DFT results

rock-salt YN, -3% axial strain in the [001] direction
functional: TM
strain energy E_s: 14.71 meV atom⁻¹
stress along the uniaxial loading direction (positive for tension): -11.13 GPa

In2S3 (No. 167), (10-10) in-plane biaxial strain of +1%, no out-of-plane cell relaxation
functional: PET-MAD-S 1.6+D3(BJ) (machine-learned potential)
strain energy E_s: 2.474 meV atom⁻¹
avg. in-plane stress (+ = tension): 1.747 GPa

MnAl5 (No. 189), +1.5% (0001) biaxial strain
functional: r2SCAN meta-GGA
remark: doubtful
strain energy E_s: 5.685 meV atom⁻¹

ordered Si0.5Sn0.25Ge0.25 (No. 9), +1% axial strain in the [001] direction
functional: r2SCAN meta-GGA
strain energy E_s: 0.968 meV atom⁻¹
stress along the uniaxial loading direction (positive for tension): 1.293 GPa

Ag8Al (I4/mmm), +1.5% biaxial strain in the (110) plane
functional: SevenNet-l3i5 (machine-learned potential)
strain energy E_s: 1.426 meV atom⁻¹
avg. in-plane stress (+ = tension): 0.817 GPa

ZnSiN2 (No. 160), (10-10) in-plane biaxial strain of -1.5%, no out-of-plane cell relaxation
functional: rev-vdW-DF2
strain energy E_s: 6.725 meV atom⁻¹
avg. in-plane stress (+ = tension): -6.910 GPa

Cu2GaBS4 (No. 82), +4.5% axial strain in the [100] direction
functional: r²SCAN+SOC
strain energy E_s: 9.197 meV atom⁻¹
stress along the uniaxial loading direction (positive for tension): 4.123 GPa

ordered Sn0.25Si0.25Ge0.5 (No. 156), +3% axial strain in the [1-100] direction
functional: r2SCAN meta-GGA
strain energy E_s: 7.551 meV atom⁻¹
stress along the uniaxial loading direction (positive for tension): 3.212 GPa